the aqueous cleavage of the Ge-Te bond of GeH2(OH)-TeGeH3 (a cluster model of GeTe) by H3PO4, 3 further explicit waters, etchant at 1 mol/L, direct path with no adduct by LC-ωPBE-D3(BJ)/SMD//B3LYP-D4 (remark: this method missed its lab check; the vibrations don't confirm a saddle) → Gibbs free energy barrier at 25 °C (largest rise from the reactants or any preceding minimum) 73.9 kJ mol⁻¹, log10 of the reaction rate per bond in 1/s from the Eyring equation at 25 °C with 1 M etchant -0.2
hydrolytic cleavage of the Si-C bond in aqueous Si(CH₃)₂(OH)-CH₃ (a cluster representing a low-k OSG dielectric), 3 further explicit waters, in pure water, an alternative to the lowest path found, direct path with no adduct by ωB97M-V/C-PCM//B3LYP-D4 (remark: this method missed its lab check) → Gibbs free energy barrier at 25 °C (largest rise from the reactants or any preceding minimum) 223.7 kJ mol⁻¹
reaction of HF(aq) with the low-k SiOCH model cluster Si(CH₃)₃-OH that cleaves the Si–O bond, 3 further explicit waters, etchant at 1 mol/L, direct path with no adduct by r2SCAN-D4/SMD//B3LYP-D4 (remark: this method missed its lab check) → Gibbs free energy barrier at 25 °C (largest rise from the reactants or any preceding minimum) 97.8 kJ mol⁻¹, log10 of the reaction rate per bond in 1/s from the Eyring equation at 25 °C with 1 M etchant -4.3
aqueous reaction Si(NH₂)(OH)₂-N(SiH₃)₂ + HF₂⁻ (Si–N scission, SiN_x cluster model), 3 further explicit waters, etchant at 1 mol/L, associative path by r2SCAN-D4/SMD//B3LYP-D4 (remark: this method missed its lab check; probably overstates the barrier, as another protonated group would leave first; ωB97M-V's Si-N barriers are far below those from measured etch rates) → Gibbs free energy barrier at 25 °C (largest rise from the reactants or any preceding minimum) 53.6 kJ mol⁻¹, log10 of the reaction rate per bond in 1/s from the Eyring equation at 25 °C with 1 M etchant 3.4